DFT results

crystal, case, functional, remark, highest Γ-point phonon frequency [cm^-1]
moncheite (PtTe2), strained +2.25% in shear between [1-100] and [11-20], DFT-PBEsol, without LO-TO splitting, 173